Computed values

crystal, system, theory, remark, result
amorphous InGaZnO4, "O atom (of a hydroxyl; neighbours Zn at 1.95 Å (which has 4 O), In at 2.11 Å (6 O), In at 2.41 Å (6 O); H at 0.979 Å; 0.98 Å from the defect) at interstitial H (charge +1; as a hydroxyl; nearest metals Zn at 2.3 Å, Zn at 2.5 Å, In at 2.5 Å, In at 2.6 Å and In at 2.8 Å)", LAK with a full core hole on r²SCAN geometries, such values missed their lab check; a learned potential made the glass, "O K-edge onset energy relative to that of the same atom in the defect-free cell 2.04 eV; ΔE_centroid (O K-edge XAS, relative to the same atom without the defect) 1.00 eV"
"amorphous multicomponent oxide with In, Ga and Zn cations in a mole ratio of 1:3:6", "O atom (neighbours Ga at 1.84 Å (which has 4 O), Ga at 1.88 Å (4 O), Zn at 1.98 Å (4 O); 3.63 Å from the defect) at an O vacancy (charge 0; the missing O was bonded to 2 Ga and 1 Zn; nearest metals Ga at 1.3 Å, Ga at 1.3 Å, Zn at 3.0 Å, Zn at 3.0 Å and Zn at 3.5 Å)", LAK with a full core hole on r²SCAN geometries, such values missed their lab check; a learned potential made the glass; includes a lasting rearrangement of the glass, "O K-edge onset energy relative to that of the same atom in the defect-free cell -0.53 eV; ΔE_centroid (O K-edge XAS, relative to the same atom without the defect) -0.01 eV"
amorphous In2O3 (a-In2O3), "O atom (neighbours In at 2.17 Å (which has 5 O), In at 2.22 Å (5 O), In at 2.28 Å (4 O), In at 2.32 Å (6 O); 3.64 Å from the defect) at an O vacancy (charge 0; the missing O was bonded to 3 In; nearest metals In at 1.5 Å, In at 1.8 Å, In at 3.0 Å, In at 3.6 Å and In at 3.7 Å)", LAK with a full core hole on r²SCAN geometries, such values missed their lab check; a learned potential made the glass, "O K-edge onset energy relative to that of the same atom in the defect-free cell -0.30 eV; ΔE_centroid (O K-edge XAS, relative to the same atom without the defect) -0.15 eV"
"amorphous multicomponent oxide with In, Ga and Zn cations in a mole ratio of 3:1:2", "O atom (neighbours Ga at 1.89 Å (which has 4 O), Ga at 1.90 Å (3 O), Zn at 2.05 Å (4 O), Zn at 2.37 Å (4 O); 2.36 Å from the defect) at an O vacancy (charge 0; the missing O was bonded to 1 In, 1 Ga and 2 Zn; nearest metals Ga at 1.7 Å, In at 1.9 Å, Zn at 2.4 Å, Zn at 2.9 Å and Zn at 2.9 Å)", r²SCAN with a full core hole, such values missed their lab check; a learned potential made the glass; includes a lasting rearrangement of the glass, "O K-edge onset energy relative to that of the same atom in the defect-free cell 0.09 eV; ΔE_centroid (O K-edge XAS, relative to the same atom without the defect) -0.26 eV"
In-Zn-O in the amorphous phase (In:Zn at. ratio 1:3), "O atom (neighbours Zn at 1.97 Å (which has 4 O), Zn at 2.00 Å (4 O), Zn at 2.05 Å (4 O), Zn at 2.16 Å (4 O); 1.97 Å from the defect) at an O vacancy (charge +2; the missing O was bonded to 2 In and 2 Zn; nearest metals Zn at 1.8 Å, Zn at 2.4 Å, In at 2.6 Å, Zn at 2.6 Å and In at 2.7 Å)", r²SCAN with a full core hole, such values missed their lab check; a learned potential made the glass, "O K-edge onset energy relative to that of the same atom in the defect-free cell -0.36 eV; ΔE_centroid (O K-edge XAS, relative to the same atom without the defect) -0.24 eV"
In-Ga-O in the amorphous phase (In:Ga at. ratio 1:1), "O atom (neighbours Ga at 1.88 Å (which has 3 O), In at 2.12 Å (6 O), In at 2.17 Å (6 O); 3.1 Å from the defect) at an O vacancy (charge 0; the missing O was bonded to 1 In and 2 Ga; nearest metals Ga at 1.5 Å, Ga at 1.6 Å, In at 2.3 Å, In at 3.5 Å and Ga at 3.6 Å)", r²SCAN with a full core hole, such values missed their lab check; a learned potential made the glass; includes a lasting rearrangement of the glass, "O K-edge onset energy relative to that of the same atom in the defect-free cell -0.25 eV; ΔE_centroid (O K-edge XAS, relative to the same atom without the defect) 0.08 eV"
"amorphous multicomponent oxide with In, Ga and Zn cations in a mole ratio of 3:1:1", "O atom (neighbours In at 2.01 Å (which has 5 O), In at 2.07 Å (5 O), In at 2.08 Å (6 O); 2.83 Å from the defect) at an O vacancy (charge 0; the missing O was bonded to 3 In; nearest metals In at 1.7 Å, In at 1.8 Å, In at 2.2 Å, In at 3.2 Å and Ga at 3.6 Å)", LAK with a full core hole on r²SCAN geometries, such values missed their lab check; a learned potential made the glass, "O K-edge onset energy relative to that of the same atom in the defect-free cell -0.37 eV; ΔE_centroid (O K-edge XAS, relative to the same atom without the defect) 0.05 eV"
"amorphous multicomponent oxide with In, Ga and Zn cations in a mole ratio of 1:1:2", "O atom (of a hydroxyl; neighbours In at 2.17 Å (which has 5 O), Zn at 2.26 Å (6 O), In at 2.27 Å (5 O); H at 0.971 Å; 0.97 Å from the defect) at interstitial H (charge +1; as a hydroxyl; nearest metals In at 2.5 Å, In at 2.6 Å, Zn at 2.7 Å, In at 2.8 Å and Zn at 2.8 Å)", r²SCAN with a full core hole, such values missed their lab check; a learned potential made the glass, "O K-edge onset energy relative to that of the same atom in the defect-free cell 1.87 eV; ΔE_centroid (O K-edge XAS, relative to the same atom without the defect) 0.92 eV"
amorphous In-Ga-Zn oxide (In:Ga:Zn = 1:2:1), "O atom (neighbours Ga at 1.85 Å (which has 4 O), Ga at 1.99 Å (5 O), In at 2.24 Å (6 O), In at 2.47 Å (6 O); 2.54 Å from the defect) at an O vacancy (charge +2; the missing O was bonded to 1 In and 2 Ga; nearest metals Ga at 2.1 Å, In at 2.4 Å, Ga at 2.5 Å, Ga at 3.2 Å and Ga at 3.4 Å)", r²SCAN with a full core hole, such values missed their lab check; a learned potential made the glass, "O K-edge onset energy relative to that of the same atom in the defect-free cell 0.05 eV; ΔE_centroid (O K-edge XAS, relative to the same atom without the defect) 0.06 eV"
amorphous In-Ga-Zn oxide (In:Ga:Zn = 10:1:1), hydroxyl's O at interstitial H (charge +1), LAK with a full core hole on r²SCAN geometries, such values missed their lab check; a learned potential made the glass; some sites aren't minima in HSE06; some sites include a lasting rearrangement of the glass, "shift of the onset of the O K-edge absorption (relative to the same atom without the defect, mean over the 4 sites where it's bonded to 2 In) 2.28 eV; O K-edge XAS onset shift vs. the same atom without the defect (mean of the 4 sites with 2 In and 1 Zn nearest neighbors) 2.29 eV; shift of the onset of the O K-edge absorption (relative to the same atom without the defect, mean over the 7 sites where it's bonded to 3 In) 2.03 eV; O K-edge absorption centroid shift relative to the same atom without the defect, averaged over 15 sites 0.99 eV; shift in the center of gravity of the O K-edge absorption spectrum relative to the same atom in the defect-free structure, lowest value among 15 sites 0.63 eV; O K-edge XANES centroid shift vs. the same atom without the defect (max of 15 sites) 1.36 eV"
"amorphous multicomponent oxide with In, Ga and Zn cations in a mole ratio of 1:1:4", "O atom (neighbours Zn at 1.87 Å (which has 4 O), Zn at 2.07 Å (4 O), In at 2.10 Å (5 O), Zn at 2.44 Å (5 O); 3.99 Å from the defect) at an O vacancy (charge 0; the missing O was bonded to 1 Ga and 2 Zn; nearest metals Ga at 1.5 Å, Zn at 1.7 Å, Zn at 1.7 Å, Zn at 3.4 Å and Zn at 3.4 Å)", r²SCAN with half a core hole, such values missed their lab check; a learned potential made the glass, "O K-edge onset energy relative to that of the same atom in the defect-free cell -0.10 eV; ΔE_centroid (O K-edge XAS, relative to the same atom without the defect) -0.40 eV"
In-Ga-O in the amorphous phase (In:Ga at. ratio 3:1), "O atom (neighbours Ga at 1.88 Å (which has 4 O), Ga at 1.94 Å (5 O), In at 2.12 Å (5 O); 2.93 Å from the defect) at an O vacancy (charge 0; the missing O was bonded to 3 In and 1 Ga; nearest metals Ga at 1.6 Å, In at 1.9 Å, In at 2.4 Å, In at 2.5 Å and In at 3.7 Å)", r²SCAN with half a core hole, such values missed their lab check; a learned potential made the glass, "O K-edge onset energy relative to that of the same atom in the defect-free cell -0.61 eV; ΔE_centroid (O K-edge XAS, relative to the same atom without the defect) -0.15 eV"